First-principles data

AgCuCdSnSe4 (#82)
functional: HSE06
hole mass (harmonic mean over directions): 0.207 m_e

Nb4Co5Ir3 (#10)
functional: HSE12s
remark: doubtful: the cell and its end members may not have kept one structure
energy of mixing from NbCo2 and NbIr2 in the Fd-3m structure: -819.7 meV/atom

SrLa2SnO6 (#148)
functional: SevenNet-l3i5 (machine-learned potential)
lowest optical phonon at the zone centre (negative if imaginary): 109.2 cm⁻¹

RbK2Cu3AsP (#160)
functional: PBEsol
formation energy: -0.3 eV per atom

Sc2InAlN4 (#160), under biaxial strain of +2.25% in the (0001) plane
functional: PET-OMAD-S (machine-learned potential)
volume: 11 Å³ per atom

Ga2TeSe (R3m), -1.5% biaxial strain in the (0001) plane
functional: r2SCAN+D3(BJ)
energy relative to the unstrained cell: 4.443 meV/atom
mean in-plane stress, positive in tension: -1.689 GPa

PbSnTe2 (R3m)
functional: TASK
calculated band gap: 1.0 eV

Ca2ScBiO6 (#148)
functional: HSE06
lowest optical phonon at the zone centre (negative if imaginary): 81.25 cm⁻¹

CdMgSSe (#156)
functional: HSE06
calculated band gap: 2.3 eV

SnPb2CGe2 (#119), shear strain of +5.4% between the [001] and [110] directions
functional: r2SCAN+rVV10
calculated band gap: 0.0 eV

InAl3As2Sb2 (#160)
functional: mTASK
hole mass (harmonic mean over directions): 0.244 m_e

BaLaTi2O6 (#123)
functional: MACE-MPA-0 (machine-learned potential)
remark: without LO-TO splitting
highest zone-center phonon frequency: 561 cm⁻¹

LaIrAu (#187)
functional: BLYP
formation energy: -0.7 eV per atom

HfZrN2 (#166)
functional: PBEsol
volume: 12 Å³ per atom

In8PAs6Sb (#160)
functional: PBEsol0
calculated smallest direct gap: 0.170 eV

Cs2MgC2O6 (#166)
functional: GW (G₀W₀@PBEsol)
calculated smallest direct gap: 5.354 eV